Computed values

1. rhombohedral nickel zirconium oxide (NiZrO3) [R-3], (10-10)-plane biaxial strain: +1.5%, cell clamped out of plane: r²SCAN+rVV10 largest single-site spin moment (m_max) 1.693 μB, elastic strain energy 5.876 meV/atom, half-trace of the in-plane stress tensor (compression negative) 5.398 GPa
2. Be2Hg2STe3 [Pmm2], -3% biaxial strain in the (001) plane, other dimensions held: optB86b-vdW elastic strain energy 17.72 meV/atom, half-trace of the in-plane stress tensor (compression negative) -3.817 GPa